At the transition-state theory on r²SCAN+rVV10 level, the reaction O-H* + MoO2Cl2 → O-MoO2Cl* + HCl at a full inhibitor layer of ethanol (bound by EtOH + OH* → C2H5O* + H2O; 3.4 per nm²) on amorphous SiO2 with 4.1 OH/nm² (lateral cell area 1.45 nm², under 10 Pa of gas) (remark: not checked against measurements; one patch of a glass that a learned potential made; the slab has a lower form; with estimated vibrations) shows a base-10 logarithm of the per-site net rate in s⁻¹ at 250 °C, assuming no competing reactions of -6.6, a base-10 logarithm of the per-site net rate in s⁻¹ at 400 °C, assuming no competing reactions of -5.4 and a base-10 logarithm of the per-site net rate in s⁻¹ at 550 °C, assuming no competing reactions of -4.6.
At the transition-state theory on rev-vdW-DF2//r²SCAN+rVV10 level, the reaction Hf(NO3)4 → HfN4O11* + O* (in which further bonds part too) on clean ruthenium (0001) surface (lateral cell area 1.01 nm², under 10 Pa of gas) (remark: this method missed its lab check on sticking probabilities; an upper limit; no saddle was found; other bonds change too) shows a base-10 logarithm of the per-site net rate in s⁻¹ at 150 °C, assuming no competing reactions of 4.1, a base-10 logarithm of the per-site net rate in s⁻¹ at 250 °C, assuming no competing reactions of 4.0, a base-10 logarithm of the per-site net rate in s⁻¹ at 350 °C, assuming no competing reactions of 4.0 and a base-10 logarithm of the per-site net rate in s⁻¹ at 450 °C, assuming no competing reactions of 4.0.
At the transition-state theory on rev-vdW-DF2//r²SCAN+rVV10 level, the reaction O-H* + Ru(C6H6)(chd) → O-Ru(chd)(C6H6·H)* (Ru(C6H6)(chd) = (benzene)(1,3-cyclohexadiene)ruthenium) on amorphous HfO2 with 6.7 OH/nm² (lateral cell area 1.19 nm², under 10 Pa of gas) (remark: this method missed its lab check on sticking probabilities; a lower path may exist; one patch of a glass that a learned potential made; the product can fall back, so it assumes a further step that takes 1 s; with estimated vibrations) shows a base-10 logarithm of the per-site net rate in s⁻¹ at 150 °C, assuming no competing reactions of -15.6, a base-10 logarithm of the per-site net rate in s⁻¹ at 250 °C, assuming no competing reactions of -15.5, a base-10 logarithm of the per-site net rate in s⁻¹ at 350 °C, assuming no competing reactions of -15.4 and a base-10 logarithm of the per-site net rate in s⁻¹ at 450 °C, assuming no competing reactions of -15.3.
According to transition-state theory on ωB97M-V//r²SCAN+rVV10, the reaction Ru(C6H6)(chd) → Ru(C6H6)* + chd (with further changes of bonds; Ru(C6H6)(chd) = (benzene)(1,3-cyclohexadiene)ruthenium) on amorphous Al2O3 with 7.2 OH per nm² (1.11 nm² cell, gas at 10 Pa) (remark: r2SCAN+rVV10 missed its lab check on sticking probabilities; a lower path may exist; crowded by its periodic images; includes a surface proton's move; one patch of a glass that a learned potential made; other bonds change too; the slab has a lower form; with estimated vibrations) has a base-10 logarithm of the per-site net rate in s⁻¹ at 150 °C, assuming no competing reactions of -19.1, a base-10 logarithm of the per-site net rate in s⁻¹ at 250 °C, assuming no competing reactions of -15.9, a base-10 logarithm of the per-site net rate in s⁻¹ at 350 °C, assuming no competing reactions of -13.7 and a base-10 logarithm of the per-site net rate in s⁻¹ at 450 °C, assuming no competing reactions of -12.2.
According to transition-state theory on optB88-vdW//r²SCAN+rVV10, the reaction [C2H3O2]* + Ru(EtCp)(dmpd) → dmpd* + [C2H3O2]Ru(EtCp) (Ru(EtCp)(dmpd) = (2,4-dimethylpentadienyl)(ethylcyclopentadienyl)ruthenium) at a full inhibitor layer of acetic acid (bound by AcOH + NH2* → C2H3O2* + NH3; 4.3 per nm²), less one molecule per cell, on amorphous Si3N4 with 4.3 NH2 and 4.3 NH per nm² (1.16 nm² cell, gas at 10 Pa) (remark: not checked against measurements; from a constrained structure, not a true saddle; its edge-sharing tetrahedra may be unusually reactive; one patch of a glass that a learned potential made; the final products' energy is unknown; the slab has a lower form; with estimated vibrations) has a base-10 logarithm of the per-site net rate in s⁻¹ at 150 °C, assuming no competing reactions of -44.9, a base-10 logarithm of the per-site net rate in s⁻¹ at 250 °C, assuming no competing reactions of -36.4 and a base-10 logarithm of the per-site net rate in s⁻¹ at 350 °C, assuming no competing reactions of -30.7.
At the transition-state theory on r²SCAN+rVV10 level, the reaction Ru(EtCp)2 → Ru(EtCp)* + EtCp* (Ru(EtCp)2 = bis(ethylcyclopentadienyl)ruthenium) at a full inhibitor layer of bis(dimethylamino)dimethylsilane (bound by SiMe2(NMe2)2 → SiC6H17N2* + ½ H2; 2.0 per nm²) on clean molybdenum (110) surface (lateral cell area 1.54 nm², under 10 Pa of gas) (remark: not checked against measurements; from a constrained structure, not a true saddle; the inhibitors move aside, over an unknown barrier; the product can fall back, so it assumes a further step that takes 1 s; with estimated vibrations) shows a base-10 logarithm of the per-site net rate in s⁻¹ at 150 °C, assuming no competing reactions of -8.3, a base-10 logarithm of the per-site net rate in s⁻¹ at 250 °C, assuming no competing reactions of -9.4 and a base-10 logarithm of the per-site net rate in s⁻¹ at 350 °C, assuming no competing reactions of -10.2.
According to transition-state theory on r²SCAN+rVV10, the reaction HfCl4 → HfCl3* + Cl* at a full inhibitor layer of N,N-dimethylaniline (bound by PhNMe2 → C8H10N* + ½ H2; 2.0 per nm²), less one molecule per cell, on clean tungsten (110) surface (lateral cell area 1.48 nm², under 10 Pa of gas) (remark: not checked against measurements; from a constrained structure, not a true saddle; the product can fall back, so it assumes a further step that takes 1 s; with estimated vibrations) has a base-10 logarithm of the per-site net rate in s⁻¹ at 150 °C, assuming no competing reactions of -3.1, a base-10 logarithm of the per-site net rate in s⁻¹ at 250 °C, assuming no competing reactions of -2.4 and a base-10 logarithm of the per-site net rate in s⁻¹ at 350 °C, assuming no competing reactions of -1.9.
According to transition-state theory on rev-vdW-DF2//r²SCAN+rVV10, the reaction HfCp(NMe2)3 → Hf(C5H5)(NMe2)2* + NMe2* (HfCp(NMe2)3 = (cyclopentadienyl)tris(dimethylamido)hafnium) at a full inhibitor layer of methanesulfonic acid (bound by MeSO3H → CH3SO3* + ½ H2; 5.4 per nm²) on clean copper (111) surface (lateral cell area 1.48 nm², under 10 Pa of gas) (remark: not checked against measurements; a lower path may exist; a surface atom is drawn up, over an unknown barrier; an inhibitor lifts off the surface, over an unknown barrier; an unconfirmed saddle; includes a rearrangement of the surface; the inhibitors move aside, over an unknown barrier; the product can fall back, so it assumes a further step that takes 1 s; the reference layer relaxed to a lower form; with estimated vibrations) has a base-10 logarithm of the per-site net rate in s⁻¹ at 150 °C, assuming no competing reactions of -21.3, a base-10 logarithm of the per-site net rate in s⁻¹ at 250 °C, assuming no competing reactions of -20.5 and a base-10 logarithm of the per-site net rate in s⁻¹ at 350 °C, assuming no competing reactions of -20.0.